Simulation summary

Q: What does DFT-r2SCAN give for Bi₃Sn₃Th₂ (R3̄m) (uniaxially strained by +3% along [0001], zero transverse strain) (remark: doubtful)?
A: The density of states N(E) averaged over approximately EF ± 0.2 eV is 0.643 states/eV per atom.

Task: estimate the PET-OMat-S (machine-learned potential) result for GaN₂Sc (R3̄m) (remark: without LO-TO splitting).
Answer: top zone-centre optical mode 655 cm-1